DFT results

| Crystal | Symmetry | System | Theory | Result |
|---|---|---|---|---|
| Sb2S2Se | R3m | - | DFT (LDA) | ΔE$_f$ -0.32 eV atom⁻¹ |
| TaMo$_8$ | I4/mmm | +1.5% shear strain between [001] and [100] | DFT-r2SCAN | N(E) within ~0.2 eV of E$_F$ 0.483 states/eV per atom; total energy per atom referenced to zero strain 1.030 meV/atom; stress in shear 1.477 GPa |
| Cs$_2$Rb$_2$OI$_2$ | I4/mmm | - | DFT-HSE06 | calculated bandgap energy 2.32 eV |
| chalcopyrite silver aluminum ditelluride | - | -0.8% biaxial strain in the (110) plane | DFT-r2SCAN | lowest Γ-point phonon frequency excluding acoustic modes (imaginary reported as negative) 30.56 cm^-1; ε$_∞$ (isotropic average) 7.586; long-wavelength index of refraction (isotropic average) 2.754 |